{"compound": "Sc4Cu2ZnAl", "space_group": "R-3m", "system": "(11-20) surface, 4.6 Å film", "method": "PBEsol", "electronic density of states near the Fermi level (within about 0.2 eV) [states/eV per atom]": 1.125}
{"compound": "CaNiSi₂", "space_group": "No. 63", "system": "(001) surface plane, film thickness 3.9 Å", "method": "HSE06", "electronic density of states near the Fermi level (within about 0.2 eV) [states/eV per atom]": 0.452}
{"compound": "TiAgAl₂", "space_group": "No. 119", "system": "(100) surface plane, film thickness 9.7 Å", "method": "r2SCAN+SOC", "electronic density of states near the Fermi level (within about 0.2 eV) [states/eV per atom]": 0.895}
{"compound": "RhNi₄Al₅", "space_group": "No. 123", "system": "(110) surface plane, film thickness 4.1 Å", "method": "PBEsol", "electronic density of states near the Fermi level (within about 0.2 eV) [states/eV per atom]": 0.694}
{"compound": "HfFeP", "space_group": "Pnma", "system": "(100) surface, 15.5 Å film", "method": "MS-PBEl", "electronic density of states near the Fermi level (within about 0.2 eV) [states/eV per atom]": 0.638}
{"compound": "NbNi₄", "space_group": "No. 74", "system": "(100) surface plane, film thickness 7.6 Å", "method": "PBEsol", "electronic density of states near the Fermi level (within about 0.2 eV) [states/eV per atom]": 1.014}
{"compound": "TiNb₇", "space_group": "No. 139", "method": "AM05", "electronic density of states near the Fermi level (within about 0.2 eV) [states/eV per atom]": 1.651}
{"compound": "Y₃CuZn₂", "space_group": "No. 123", "method": "r2SCAN+D3(BJ)-ATM", "electronic density of states near the Fermi level (within about 0.2 eV) [states/eV per atom]": 0.757}
{"compound": "Nb₂MoCo", "space_group": "No. 225", "system": "(110) surface plane, film thickness 4.4 Å", "method": "HSE06", "electronic density of states near the Fermi level (within about 0.2 eV) [states/eV per atom]": 0.617, "spin polarization around the Fermi energy [%]": 35.00, "highest spin magnetic moment among all atomic sites [Bohr magnetons]": 1.780}
{"compound": "ScTe", "space_group": "No. 129", "method": "BEEF-vdW", "electronic density of states near the Fermi level (within about 0.2 eV) [states/eV per atom]": 0.654, "mean Fermi velocity ⟨v_F⟩ [10⁵ m/s]": 3.633}
{"compound": "TiTaCN", "space_group": "No. 160", "system": "(112̄0) surface plane, film thickness 4.6 Å", "method": "BEEF-vdW", "electronic density of states near the Fermi level (within about 0.2 eV) [states/eV per atom]": 0.507}
{"compound": "LaTiO3", "space_group": "C2/m", "system": "(001) surface, 17.5 Å film", "method": "AM05", "electronic density of states near the Fermi level (within about 0.2 eV) [states/eV per atom]": 0.349}
{"compound": "HfTiGe", "space_group": "No. 139", "method": "WC", "electronic density of states near the Fermi level (within about 0.2 eV) [states/eV per atom]": 0.899}
{"compound": "V₅W₄Ru", "space_group": "No. 123", "method": "AM05", "electronic density of states near the Fermi level (within about 0.2 eV) [states/eV per atom]": 0.582}
{"compound": "ZrGa2Al", "space_group": "I-4m2", "system": "(100) surface, 5.8 Å film", "method": "HSE06", "electronic density of states near the Fermi level (within about 0.2 eV) [states/eV per atom]": 0.573}
{"compound": "Mg₄Zn₃", "space_group": "No. 176", "system": "(0001) surface plane, film thickness 6.9 Å", "method": "optPBE-vdW", "electronic density of states near the Fermi level (within about 0.2 eV) [states/eV per atom]": 0.406}
{"compound": "VSnO₂", "space_group": "No. 166", "system": "(112̄0) surface plane, film thickness 9.1 Å", "method": "r2SCAN", "electronic density of states near the Fermi level (within about 0.2 eV) [states/eV per atom]": 0.380, "spin polarization around the Fermi energy [%]": 58.39, "highest spin magnetic moment among all atomic sites [Bohr magnetons]": 1.938}
{"compound": "CaMg₄Pd₂", "space_group": "No. 136", "system": "(001) surface plane, film thickness 4.4 Å", "method": "r2SCAN+rVV10", "remark": "doubtful", "electronic density of states near the Fermi level (within about 0.2 eV) [states/eV per atom]": 0.452}
{"compound": "MgSc2Se", "space_group": "R-3m", "system": "(11-20) surface, 3.6 Å film", "method": "r2SCAN", "electronic density of states near the Fermi level (within about 0.2 eV) [states/eV per atom]": 1.385}
{"compound": "BaPdZnAl", "space_group": "No. 160", "system": "(112̄0) surface plane, film thickness 8.7 Å", "method": "WC", "remark": "doubtful", "electronic density of states near the Fermi level (within about 0.2 eV) [states/eV per atom]": 0.741}
{"compound": "La₂Pd₄P₃", "space_group": "No. 119", "system": "(100) surface plane, film thickness 8.3 Å", "method": "HSE06", "electronic density of states near the Fermi level (within about 0.2 eV) [states/eV per atom]": 0.395}
{"compound": "BaBi₅", "space_group": "No. 71", "system": "(100) surface plane, film thickness 5.1 Å", "method": "r2SCAN+SOC", "remark": "doubtful", "electronic density of states near the Fermi level (within about 0.2 eV) [states/eV per atom]": 0.405}
{"compound": "Ti₂Te", "space_group": "No. 139", "system": "(001) surface plane, film thickness 13.1 Å", "method": "PBEsol", "electronic density of states near the Fermi level (within about 0.2 eV) [states/eV per atom]": 1.332}
{"compound": "Pd8InGa2", "space_group": "Immm", "system": "(001) surface, 18.2 Å film", "method": "r2SCAN+SOC", "electronic density of states near the Fermi level (within about 0.2 eV) [states/eV per atom]": 0.369}
{"compound": "Ti₄MnIr", "system": "(110)-oriented slab, t ≈ 8 Å, outermost Ir atoms replaced with Pt", "method": "r2SCAN", "electronic density of states near the Fermi level (within about 0.2 eV) [states/eV per atom]": 0.886}
{"compound": "PdAuSb₂", "space_group": "No. 164", "system": "(101̄0) surface plane, film thickness 3.7 Å", "method": "MS-B86bl", "electronic density of states near the Fermi level (within about 0.2 eV) [states/eV per atom]": 0.225}
{"compound": "Zr₄Sn₂CN", "space_group": "No. 164", "system": "(112̄0) surface plane, film thickness 8.3 Å", "method": "PBEsol", "electronic density of states near the Fermi level (within about 0.2 eV) [states/eV per atom]": 0.511}
{"compound": "Au₆CuSn₁₂", "space_group": "No. 148", "system": "(112̄0) surface plane, film thickness 12.1 Å", "method": "HSE06", "electronic density of states near the Fermi level (within about 0.2 eV) [states/eV per atom]": 0.387}
{"compound": "Pt₃Ag₂", "space_group": "No. 139", "system": "(001) surface plane, film thickness 10.1 Å", "method": "HSE06", "electronic density of states near the Fermi level (within about 0.2 eV) [states/eV per atom]": 0.861}
{"compound": "Zr₂N", "space_group": "No. 164", "system": "(101̄0) surface plane, film thickness 14.1 Å", "method": "LDA", "electronic density of states near the Fermi level (within about 0.2 eV) [states/eV per atom]": 1.040}
{"compound": "YAu₈Al₂", "space_group": "No. 12", "system": "(110) surface plane, film thickness 8.1 Å", "method": "PBEsol", "electronic density of states near the Fermi level (within about 0.2 eV) [states/eV per atom]": 0.321}
{"compound": "ZrNbAlC", "space_group": "P-6m2", "system": "(11-20) surface, 4.8 Å film", "method": "r2SCAN", "electronic density of states near the Fermi level (within about 0.2 eV) [states/eV per atom]": 0.567}